First-principles data

| crystal | space group | functional | result |
|---|---|---|---|
| Ta5W6Mo | Immm | r²SCAN | B0 264 GPa |
| Ti6PtZn | Pm-3 | r²SCAN | density of states at the Fermi energy including spin-orbit interaction 1.03 per eV per atom; cohesive energy with SOC 4.72 eV per atom |
| K2Ga2O(BO3)2 | P321 | r²SCAN | Bader partial charge averaged over K sites 0.87 e; Bader partial charge averaged over Ga sites 1.98 e; Bader partial charge averaged over B sites 2.42 e; Bader partial charge averaged over O sites -1.51 e |
| LaIn4 | Imma | r²SCAN | ħω_p 3.84 eV; RMS Fermi velocity 5.77 ×10⁵ m/s; figure of merit ρ0λ 21.1 ×10⁻¹⁶ Ω m²; minimum unscreened plasma frequency 3.55 eV; Drude plasma energy (maximum over directions) 4.30 eV; ρλ product along the best axis 17.4 ×10⁻¹⁶ Ω m² |
| AgAuF7 | Pnma | r²SCAN | closest Au–F contact distance 1.89 Å; closest Ag–F contact distance 2.02 Å |
| La3EuO4Cl4 | Pmm2 | r²SCAN | E_form -3.35 eV per atom |
| Cs4GeSiS6 | Cm | r²SCAN+rVV10 | distance to the convex hull 1 meV per atom; cohesive energy 3.80 eV per atom; calculated density 3.47 g cm⁻³ |
| Fr2KGa3F12 | R-3m | r²SCAN | closest Ga–F contact distance 1.83 Å; closest K–F contact distance 2.63 Å; closest Fr–F contact distance 3.05 Å |